DFT results

Compound & Space group & Theory & Alloy formation enthalpy from the F-43m parent compounds HfNiSn and TiNiSn [meV per atom] \\
\hline
HfTiNi2Sn2 & P-4m2 & LDA & 13.59 \\